CaPdAl (#57), geometry optimized at the r²SCAN level, axis convention c < a < b by HSE06 + Boltzmann transport with a constant relaxation time (remark: the same calculation in r2SCAN missed its lab check on Hall coefficients for a constant mean free path; so anisotropic that a polycrystal's value can lie far from the mean) -> ordinary R<sub>H</sub> (B ∥ a, B → 0, 295 K) 0.083 ×10⁻¹⁰ m³/C, ordinary R<sub>H</sub> at 295 K (H ∥ b, low-field limit, negative if electron-like) -6.89 ×10⁻¹⁰ m³/C, ordinary weak-field Hall coefficient at 295 K with the field along the c axis (negative for electron-like carriers) -8.25 ×10⁻¹⁰ m³/C, orientationally averaged weak-field ordinary Hall coefficient at 295 K -5.02 ×10⁻¹⁰ m³/C
Pd<sub>3</sub>P (#62), geometry optimized at the r²SCAN level, axis convention c < a < b by r2SCAN + SOC + Boltzmann transport with a constant relaxation time (remark: the same calculation in r2SCAN missed its lab check on Hall coefficients for a constant mean free path) -> ordinary R<sub>H</sub> (B ∥ a, B → 0, 295 K) 0.689 ×10⁻¹⁰ m³/C, ordinary R<sub>H</sub> at 295 K (H ∥ b, low-field limit, negative if electron-like) -0.643 ×10⁻¹⁰ m³/C, ordinary weak-field Hall coefficient at 295 K with the field along the c axis (negative for electron-like carriers) -1.69 ×10⁻¹⁰ m³/C, orientationally averaged weak-field ordinary Hall coefficient at 295 K -0.548 ×10⁻¹⁰ m³/C
Ni<sub>3</sub>AuSi<sub>6</sub> (#166), relaxed using the r2SCAN functional by r2SCAN + SOC + Boltzmann transport with a constant relaxation time (remark: the same calculation in r2SCAN missed its lab check on Hall coefficients for a constant mean free path; so anisotropic that a polycrystal's value can lie far from the mean) -> ordinary R<sub>H</sub> (B ∥ a, B → 0, 295 K) 4.28 ×10⁻¹⁰ m³/C, ordinary weak-field Hall coefficient at 295 K with the field along the c axis (negative for electron-like carriers) 2.66 ×10⁻¹⁰ m³/C, orientationally averaged weak-field ordinary Hall coefficient at 295 K 3.74 ×10⁻¹⁰ m³/C
ZrIrSn (#189), relaxed using the r2SCAN functional by r2SCAN + SOC + Boltzmann transport with a constant relaxation time (remark: the same calculation in r2SCAN missed its lab check on Hall coefficients for a constant mean free path; so anisotropic that a polycrystal's value can lie far from the mean; numerically unsure, as it hardly conducts in one direction) -> ordinary R<sub>H</sub> (B ∥ a, B → 0, 295 K) 12.6 ×10⁻¹⁰ m³/C, ordinary weak-field Hall coefficient at 295 K with the field along the c axis (negative for electron-like carriers) 113 ×10⁻¹⁰ m³/C, orientationally averaged weak-field ordinary Hall coefficient at 295 K 46.2 ×10⁻¹⁰ m³/C
Li<sub>2</sub>AuIn (#216), relaxed using the r2SCAN functional by r2SCAN + SOC + Boltzmann transport with a constant relaxation time (remark: the same calculation in r2SCAN missed its lab check on Hall coefficients for a constant mean free path) -> ordinary Hall coefficient R<sub>0</sub> in the weak-field limit at 295 K (negative for electron-like carriers) 1.16 ×10⁻¹⁰ m³/C
ThSi2-type BaGe2 (I41/amd), r2SCAN structure by HSE06 + Boltzmann transport with a constant relaxation time (remark: the same calculation in r2SCAN missed its lab check on Hall coefficients for a constant mean free path) -> ordinary R<sub>H</sub> (B ∥ a, B → 0, 295 K) 9.49 ×10⁻¹⁰ m³/C, ordinary weak-field Hall coefficient at 295 K with the field along the c axis (negative for electron-like carriers) 4.39 ×10⁻¹⁰ m³/C, orientationally averaged weak-field ordinary Hall coefficient at 295 K 7.79 ×10⁻¹⁰ m³/C
Sc<sub>3</sub>SnB (#221), relaxed using the r2SCAN functional by r2SCAN + SOC + Boltzmann transport with a constant relaxation time (remark: the same calculation in r2SCAN missed its lab check on Hall coefficients for a constant mean free path; the mean Hall coefficient's sign depends on the scattering that is assumed) -> ordinary Hall coefficient R<sub>0</sub> in the weak-field limit at 295 K (negative for electron-like carriers) -20.7 ×10⁻¹⁰ m³/C
LaRu<sub>4</sub>B<sub>4</sub> (#86), relaxed using the r2SCAN functional by HSE06 + Boltzmann transport with a constant relaxation time (remark: the same calculation in r2SCAN missed its lab check on Hall coefficients for a constant mean free path) -> ordinary R<sub>H</sub> (B ∥ a, B → 0, 295 K) 8.92 ×10⁻¹⁰ m³/C, ordinary weak-field Hall coefficient at 295 K with the field along the c axis (negative for electron-like carriers) 3.61 ×10⁻¹⁰ m³/C, orientationally averaged weak-field ordinary Hall coefficient at 295 K 7.15 ×10⁻¹⁰ m³/C
TlCuSe2 (I-42d), r2SCAN structure by HSE06 + Boltzmann transport with a constant mean free path (remark: the same calculation in r2SCAN missed its lab check; its Fermi surface is small, so slight doping could change this greatly; it has a gap, or nearly one, in some functional, so may be no metal) -> ordinary R<sub>H</sub> (B ∥ a, B → 0, 295 K) -8330 ×10⁻¹⁰ m³/C, ordinary weak-field Hall coefficient at 295 K with the field along the c axis (negative for electron-like carriers) -19700 ×10⁻¹⁰ m³/C, orientationally averaged weak-field ordinary Hall coefficient at 295 K -12100 ×10⁻¹⁰ m³/C
LiIrIn2 (Fm-3m) by PBEsol + Boltzmann transport with electron-phonon scattering (remark: the same calculation in r2SCAN missed its lab check on Hall coefficients for a constant mean free path) -> ordinary Hall coefficient R<sub>0</sub> in the weak-field limit at 295 K (negative for electron-like carriers) 1.42 ×10⁻¹⁰ m³/C, μ<sub>Hall</sub> (T = 295 K, e-ph scattering only) 16 cm²/Vs
CaRu<sub>2</sub>P<sub>2</sub> (#139), relaxed using the r2SCAN functional by HSE06 + Boltzmann transport with a constant mean free path (remark: the same calculation in r2SCAN missed its lab check) -> ordinary R<sub>H</sub> (B ∥ a, B → 0, 295 K) 2.41 ×10⁻¹⁰ m³/C, ordinary weak-field Hall coefficient at 295 K with the field along the c axis (negative for electron-like carriers) -3.65 ×10⁻¹⁰ m³/C, orientationally averaged weak-field ordinary Hall coefficient at 295 K 0.392 ×10⁻¹⁰ m³/C
β′-AgZn (Pm-3m), r2SCAN structure by PBEsol + Boltzmann transport with a constant mean free path (remark: the same calculation in r2SCAN missed its lab check; the mean Hall coefficient's sign depends on the scattering that is assumed) -> ordinary Hall coefficient R<sub>0</sub> in the weak-field limit at 295 K (negative for electron-like carriers) 0.475 ×10⁻¹⁰ m³/C
AlB2-type ScB2 (P6/mmm) by PBEsol + Boltzmann transport with electron-phonon scattering (remark: the same calculation in r2SCAN missed its lab check on Hall coefficients for a constant mean free path) -> ordinary R<sub>H</sub> (B ∥ a, B → 0, 295 K) 0.722 ×10⁻¹⁰ m³/C, ordinary weak-field Hall coefficient at 295 K with the field along the c axis (negative for electron-like carriers) -0.159 ×10⁻¹⁰ m³/C, orientationally averaged weak-field ordinary Hall coefficient at 295 K 0.428 ×10⁻¹⁰ m³/C, lattice-scattering-limited Hall mobility at 295 K based on averages over directions 5.8 cm²/Vs
NaAuGe (#44), structure optimized with r2SCAN, axes chosen so that c > b > a by r2SCAN + SOC + Boltzmann transport with a constant mean free path (remark: the same calculation in r2SCAN missed its lab check; so anisotropic that a polycrystal's value can lie far from the mean) -> ordinary R<sub>H</sub> (B ∥ a, B → 0, 295 K) 1.90 ×10⁻¹⁰ m³/C, ordinary R<sub>H</sub> at 295 K (H ∥ b, low-field limit, negative if electron-like) 1.81 ×10⁻¹⁰ m³/C, ordinary weak-field Hall coefficient at 295 K with the field along the c axis (negative for electron-like carriers) 4.39 ×10⁻¹⁰ m³/C, orientationally averaged weak-field ordinary Hall coefficient at 295 K 2.70 ×10⁻¹⁰ m³/C
HfRh<sub>3</sub>B (#221), relaxed using the r2SCAN functional by PBEsol + Boltzmann transport with a constant relaxation time (remark: the same calculation in r2SCAN missed its lab check on Hall coefficients for a constant mean free path; its Fermi surface is small, so slight doping could change this greatly; it has a gap, or nearly one, in some functional, so may be no metal; the mean Hall coefficient's sign depends on the scattering that is assumed) -> ordinary Hall coefficient R<sub>0</sub> in the weak-field limit at 295 K (negative for electron-like carriers) -44.9 ×10⁻¹⁰ m³/C
Li<sub>4</sub>Ba<sub>3</sub>Sb<sub>4</sub> (#71), structure optimized with r2SCAN, axes chosen so that c > b > a by r2SCAN + SOC + Boltzmann transport with a constant mean free path (remark: the same calculation in r2SCAN missed its lab check; without dispersion, so weakly bound layers or chains may lie too far apart; its Fermi surface is small, so slight doping could change this greatly; it has a gap, or nearly one, in some functional, so may be no metal; a component's sign depends on the scattering that is assumed; so anisotropic that a polycrystal's value can lie far from the mean) -> ordinary R<sub>H</sub> (B ∥ a, B → 0, 295 K) 225 ×10⁻¹⁰ m³/C, ordinary R<sub>H</sub> at 295 K (H ∥ b, low-field limit, negative if electron-like) 969 ×10⁻¹⁰ m³/C, ordinary weak-field Hall coefficient at 295 K with the field along the c axis (negative for electron-like carriers) 12.8 ×10⁻¹⁰ m³/C, orientationally averaged weak-field ordinary Hall coefficient at 295 K 402 ×10⁻¹⁰ m³/C